- Al₂Ca₂Se₅ (P3̄m1, #164), neutral selenium vacancy defect (Vac_Se) (6-fold site), calculated in a cell of 36 atoms: r2SCAN+D3(BJ) mean outward shift of the defect site's first shell of neighbours -0.017 Å, largest shift of a host atom 0.042 Å